## hexagonal MgVB$_{4}$ (space group #191)
DFT (r2SCAN) results
spin polarisation of the current, negative for the minority spin: 0.00 %
lowest plasma frequency of any direction: 3.07 eV
highest plasma frequency of any direction: 4.05 eV
resistivity times mean free path: 21.6 10⁻¹⁶ Ω m²
resistivity times mean free path, along the best axis: 18.5 10⁻¹⁶ Ω m²
resistivity times mean free path, along the worst axis: 32.7 10⁻¹⁶ Ω m²

## LaGeBi (space group Cmcm)
r²SCAN+rVV10 results
spin polarisation of the current, negative for the minority spin: 0.00 %
root-mean-square Fermi velocity: 9.17 10⁵ m/s
lowest plasma frequency of any direction: 1.74 eV
resistivity times mean free path: 23.2 10⁻¹⁶ Ω m²
resistivity times mean free path, along the best axis: 16.0 10⁻¹⁶ Ω m²
resistivity times mean free path, along the worst axis: 86.7 10⁻¹⁶ Ω m²

## rhombohedral Sc$_{3}$Ni$_{2}$ (space group #148)
r²SCAN+rVV10 results
spin polarisation of the current, negative for the minority spin: 0.00 %
root-mean-square Fermi velocity: 1.28 10⁵ m/s
lowest plasma frequency of any direction: 1.62 eV
resistivity times mean free path: 22.5 10⁻¹⁶ Ω m²
resistivity times mean free path, along the best axis: 17.7 10⁻¹⁶ Ω m²
resistivity times mean free path, along the worst axis: 26.2 10⁻¹⁶ Ω m²

## rhombohedral In$_{3}$Te$_{2}$ (space group #166)
r²SCAN+rVV10 results
spin polarisation of the current, negative for the minority spin: 0.00 %
root-mean-square Fermi velocity: 7.07 10⁵ m/s
lowest plasma frequency of any direction: 3.36 eV
resistivity times mean free path: 23.7 10⁻¹⁶ Ω m²
resistivity times mean free path, along the best axis: 17.0 10⁻¹⁶ Ω m²
resistivity times mean free path, along the worst axis: 29.6 10⁻¹⁶ Ω m²

## NaSn2As2 (space group R-3m)
r²SCAN+rVV10 results
spin polarisation of the current, negative for the minority spin: 0.00 %
root-mean-square Fermi velocity: 4.84 10⁵ m/s
lowest plasma frequency of any direction: 1.97 eV
resistivity times mean free path: 33.9 10⁻¹⁶ Ω m²
resistivity times mean free path, along the best axis: 28.4 10⁻¹⁶ Ω m²
resistivity times mean free path, along the worst axis: 55.2 10⁻¹⁶ Ω m²

## SrPtCd4 (space group P-6m2)
DFT (r2SCAN) results
spin polarisation of the current, negative for the minority spin: 0.00 %
lowest plasma frequency of any direction: 4.74 eV
highest plasma frequency of any direction: 6.61 eV
resistivity times mean free path: 13.7 10⁻¹⁶ Ω m²
resistivity times mean free path, along the best axis: 9.8 10⁻¹⁶ Ω m²
resistivity times mean free path, along the worst axis: 17.1 10⁻¹⁶ Ω m²

## tetragonal ZrTi$_{2}$Sb (space group #131)
DFT (r2SCAN) results
spin polarisation of the current, negative for the minority spin: 0.00 %
lowest plasma frequency of any direction: 2.63 eV
highest plasma frequency of any direction: 3.89 eV
resistivity times mean free path: 13.9 10⁻¹⁶ Ω m²
resistivity times mean free path, along the best axis: 10.3 10⁻¹⁶ Ω m²
resistivity times mean free path, along the worst axis: 16.8 10⁻¹⁶ Ω m²

## cubic Nb$_{2}$Ru$_{6}$B (space group #225)
r²SCAN+rVV10 results
spin polarisation of the current, negative for the minority spin: 0.00 %
root-mean-square Fermi velocity: 4.38 10⁵ m/s
lowest plasma frequency of any direction: 4.93 eV
resistivity times mean free path: 10.1 10⁻¹⁶ Ω m²
resistivity times mean free path, along the best axis: 10.1 10⁻¹⁶ Ω m²
resistivity times mean free path, along the worst axis: 10.1 10⁻¹⁶ Ω m²

## orthorhombic MoAl$_{4}$ (space group #65)
DFT (r2SCAN) results
spin polarisation of the current, negative for the minority spin: 4 %
lowest plasma frequency of any direction: 3.59 eV
highest plasma frequency of any direction: 6.44 eV
resistivity times mean free path: 10.7 10⁻¹⁶ Ω m²
resistivity times mean free path, along the best axis: 7.4 10⁻¹⁶ Ω m²
resistivity times mean free path, along the worst axis: 19.8 10⁻¹⁶ Ω m²

## orthorhombic MgAg$_{5}$Al$_{2}$ (space group #42)
DFT (r2SCAN) results
spin polarisation of the current, negative for the minority spin: 0.00 %
lowest plasma frequency of any direction: 7.03 eV
highest plasma frequency of any direction: 7.67 eV
resistivity times mean free path: 10.8 10⁻¹⁶ Ω m²
resistivity times mean free path, along the best axis: 9.7 10⁻¹⁶ Ω m²
resistivity times mean free path, along the worst axis: 11.7 10⁻¹⁶ Ω m²

## rhombohedral CaSn$_{2}$Sb$_{2}$ (space group #166)
r²SCAN+rVV10 results
spin polarisation of the current, negative for the minority spin: 0.00 %
root-mean-square Fermi velocity: 4.77 10⁵ m/s
lowest plasma frequency of any direction: 0.83 eV
resistivity times mean free path: 200.1 10⁻¹⁶ Ω m²
resistivity times mean free path, along the best axis: 173.1 10⁻¹⁶ Ω m²
resistivity times mean free path, along the worst axis: 291.0 10⁻¹⁶ Ω m²

## monoclinic Sr$_{7}$Au$_{5}$ (space group #12)
DFT (r2SCAN) results
spin polarisation of the current, negative for the minority spin: 0.00 %
lowest plasma frequency of any direction: 2.26 eV
highest plasma frequency of any direction: 2.53 eV
resistivity times mean free path: 36.6 10⁻¹⁶ Ω m²
resistivity times mean free path, along the best axis: 33.0 10⁻¹⁶ Ω m²
resistivity times mean free path, along the worst axis: 40.8 10⁻¹⁶ Ω m²

## Zr4CN (space group Imma)
DFT (r2SCAN) results
spin polarisation of the current, negative for the minority spin: 19 %
lowest plasma frequency of any direction: 3.13 eV
highest plasma frequency of any direction: 3.26 eV
resistivity times mean free path: 20.3 10⁻¹⁶ Ω m²
resistivity times mean free path, along the best axis: 19.7 10⁻¹⁶ Ω m²
resistivity times mean free path, along the worst axis: 21.1 10⁻¹⁶ Ω m²

## C15 SrRh$_{2}$
DFT (r2SCAN) results
spin polarisation of the current, negative for the minority spin: 38 %
lowest plasma frequency of any direction: 4.38 eV
highest plasma frequency of any direction: 4.38 eV
resistivity times mean free path: 13.3 10⁻¹⁶ Ω m²
resistivity times mean free path, along the best axis: 13.3 10⁻¹⁶ Ω m²
resistivity times mean free path, along the worst axis: 13.3 10⁻¹⁶ Ω m²

## tetragonal BaAg$_{8}$Al$_{4}$ (space group #139)
DFT (r2SCAN) results
spin polarisation of the current, negative for the minority spin: 0.00 %
lowest plasma frequency of any direction: 4.54 eV
highest plasma frequency of any direction: 5.31 eV
resistivity times mean free path: 15.6 10⁻¹⁶ Ω m²
resistivity times mean free path, along the best axis: 12.8 10⁻¹⁶ Ω m²
resistivity times mean free path, along the worst axis: 17.5 10⁻¹⁶ Ω m²

## rhombohedral Y$_{2}$TiNi$_{3}$ (space group #166)
DFT (r2SCAN) results
spin polarisation of the current, negative for the minority spin: 0.00 %
lowest plasma frequency of any direction: 3.68 eV
highest plasma frequency of any direction: 3.79 eV
resistivity times mean free path: 12.6 10⁻¹⁶ Ω m²
resistivity times mean free path, along the best axis: 12.0 10⁻¹⁶ Ω m²
resistivity times mean free path, along the worst axis: 13.8 10⁻¹⁶ Ω m²

## orthorhombic Ba$_{2}$Ag$_{3}$Hg$_{2}$ (space group #63)
DFT (r2SCAN) results
spin polarisation of the current, negative for the minority spin: 0.00 %
lowest plasma frequency of any direction: 2.70 eV
highest plasma frequency of any direction: 3.73 eV
resistivity times mean free path: 24.9 10⁻¹⁶ Ω m²
resistivity times mean free path, along the best axis: 18.9 10⁻¹⁶ Ω m²
resistivity times mean free path, along the worst axis: 35.5 10⁻¹⁶ Ω m²

## InSn2S4 (space group Cmmm)
r²SCAN+rVV10 results
spin polarisation of the current, negative for the minority spin: 0.00 %
root-mean-square Fermi velocity: 7.35 10⁵ m/s
lowest plasma frequency of any direction: 3.67 eV
resistivity times mean free path: 25.5 10⁻¹⁶ Ω m²
resistivity times mean free path, along the best axis: 21.6 10⁻¹⁶ Ω m²
resistivity times mean free path, along the worst axis: 28.1 10⁻¹⁶ Ω m²

## MgTc (space group P4/nmm)
r²SCAN+rVV10 results
spin polarisation of the current, negative for the minority spin: 0.00 %
root-mean-square Fermi velocity: 5.48 10⁵ m/s
lowest plasma frequency of any direction: 1.67 eV
resistivity times mean free path: 15.0 10⁻¹⁶ Ω m²
resistivity times mean free path, along the best axis: 10.6 10⁻¹⁶ Ω m²
resistivity times mean free path, along the worst axis: 92.4 10⁻¹⁶ Ω m²

## orthorhombic IrCu$_{3}$ (space group #62)
DFT (r2SCAN) results
spin polarisation of the current, negative for the minority spin: 0.00 %
lowest plasma frequency of any direction: 2.72 eV
highest plasma frequency of any direction: 4.07 eV
resistivity times mean free path: 17.2 10⁻¹⁶ Ω m²
resistivity times mean free path, along the best axis: 14.9 10⁻¹⁶ Ω m²
resistivity times mean free path, along the worst axis: 23.8 10⁻¹⁶ Ω m²

## tetragonal ScTi$_{3}$N$_{4}$ (space group #139)
DFT (r2SCAN) results
spin polarisation of the current, negative for the minority spin: 0.00 %
lowest plasma frequency of any direction: 4.00 eV
highest plasma frequency of any direction: 6.91 eV
resistivity times mean free path: 9.0 10⁻¹⁶ Ω m²
resistivity times mean free path, along the best axis: 7.1 10⁻¹⁶ Ω m²
resistivity times mean free path, along the worst axis: 18.7 10⁻¹⁶ Ω m²

## tetragonal Hf$_{2}$ZrSi$_{2}$ (space group #127)
DFT (r2SCAN) results
spin polarisation of the current, negative for the minority spin: 0.00 %
lowest plasma frequency of any direction: 3.50 eV
highest plasma frequency of any direction: 4.10 eV
resistivity times mean free path: 13.8 10⁻¹⁶ Ω m²
resistivity times mean free path, along the best axis: 11.3 10⁻¹⁶ Ω m²
resistivity times mean free path, along the worst axis: 15.6 10⁻¹⁶ Ω m²

## KTa2Te4 (space group C2/m)
r²SCAN+rVV10 results
spin polarisation of the current, negative for the minority spin: 0.00 %
root-mean-square Fermi velocity: 2.46 10⁵ m/s
lowest plasma frequency of any direction: 1.01 eV
resistivity times mean free path: 49.1 10⁻¹⁶ Ω m²
resistivity times mean free path, along the best axis: 27.9 10⁻¹⁶ Ω m²
resistivity times mean free path, along the worst axis: 100.5 10⁻¹⁶ Ω m²

## hexagonal Nb$_{3}$S$_{4}$ (space group #176)
DFT (r2SCAN) results
spin polarisation of the current, negative for the minority spin: 0.00 %
lowest plasma frequency of any direction: 0.86 eV
highest plasma frequency of any direction: 2.73 eV
resistivity times mean free path: 40.7 10⁻¹⁶ Ω m²
resistivity times mean free path, along the best axis: 18.1 10⁻¹⁶ Ω m²
resistivity times mean free path, along the worst axis: 108.6 10⁻¹⁶ Ω m²

## tetragonal HfSiAs (space group #129)
r²SCAN+rVV10 results
spin polarisation of the current, negative for the minority spin: 0.00 %
root-mean-square Fermi velocity: 8.15 10⁵ m/s
lowest plasma frequency of any direction: 2.70 eV
resistivity times mean free path: 14.9 10⁻¹⁶ Ω m²
resistivity times mean free path, along the best axis: 11.1 10⁻¹⁶ Ω m²
resistivity times mean free path, along the worst axis: 48.9 10⁻¹⁶ Ω m²

## TaMoTe4 (space group Pmn21)
r²SCAN+rVV10 results
spin polarisation of the current, negative for the minority spin: 0.00 %
root-mean-square Fermi velocity: 3.71 10⁵ m/s
lowest plasma frequency of any direction: 1.28 eV
resistivity times mean free path: 37.6 10⁻¹⁶ Ω m²
resistivity times mean free path, along the best axis: 21.1 10⁻¹⁶ Ω m²
resistivity times mean free path, along the worst axis: 101.1 10⁻¹⁶ Ω m²

## orthorhombic Mg$_{3}$TcN$_{4}$ (space group #31)
DFT (r2SCAN) results
spin polarisation of the current, negative for the minority spin: 100 %
lowest plasma frequency of any direction: 0.31 eV
highest plasma frequency of any direction: 0.61 eV
resistivity times mean free path: 165.4 10⁻¹⁶ Ω m²
resistivity times mean free path, along the best axis: 100.0 10⁻¹⁶ Ω m²
resistivity times mean free path, along the worst axis: 350.7 10⁻¹⁶ Ω m²

## tetragonal TiCd (space group #129)
DFT (r2SCAN) results
spin polarisation of the current, negative for the minority spin: 0.00 %
lowest plasma frequency of any direction: 3.78 eV
highest plasma frequency of any direction: 4.41 eV
resistivity times mean free path: 16.0 10⁻¹⁶ Ω m²
resistivity times mean free path, along the best axis: 14.4 10⁻¹⁶ Ω m²
resistivity times mean free path, along the worst axis: 20.6 10⁻¹⁶ Ω m²

## monoclinic In$_{3}$Se$_{2}$S$_{2}$ (space group #12)
r²SCAN+rVV10 results
spin polarisation of the current, negative for the minority spin: 0.00 %
root-mean-square Fermi velocity: 8.20 10⁵ m/s
lowest plasma frequency of any direction: 1.80 eV
resistivity times mean free path: 33.2 10⁻¹⁶ Ω m²
resistivity times mean free path, along the best axis: 24.4 10⁻¹⁶ Ω m²
resistivity times mean free path, along the worst axis: 117.3 10⁻¹⁶ Ω m²

## rhombohedral Nb$_{3}$Mo$_{3}$SnGe (space group #146)
DFT (r2SCAN) results
spin polarisation of the current, negative for the minority spin: 0.00 %
lowest plasma frequency of any direction: 2.91 eV
highest plasma frequency of any direction: 2.95 eV
resistivity times mean free path: 22.5 10⁻¹⁶ Ω m²
resistivity times mean free path, along the best axis: 21.8 10⁻¹⁶ Ω m²
resistivity times mean free path, along the worst axis: 22.8 10⁻¹⁶ Ω m²

## tetragonal Mg$_{4}$Hg$_{3}$Ga (space group #123)
r²SCAN+rVV10 results
spin polarisation of the current, negative for the minority spin: 0.00 %
root-mean-square Fermi velocity: 14.31 10⁵ m/s
lowest plasma frequency of any direction: 8.94 eV
resistivity times mean free path: 8.7 10⁻¹⁶ Ω m²
resistivity times mean free path, along the best axis: 8.5 10⁻¹⁶ Ω m²
resistivity times mean free path, along the worst axis: 9.2 10⁻¹⁶ Ω m²

## hexagonal LuCu$_{4}$In (space group #186)
DFT (r2SCAN) results
spin polarisation of the current, negative for the minority spin: 0.00 %
lowest plasma frequency of any direction: 2.07 eV
highest plasma frequency of any direction: 2.84 eV
resistivity times mean free path: 49.4 10⁻¹⁶ Ω m²
resistivity times mean free path, along the best axis: 36.2 10⁻¹⁶ Ω m²
resistivity times mean free path, along the worst axis: 60.4 10⁻¹⁶ Ω m²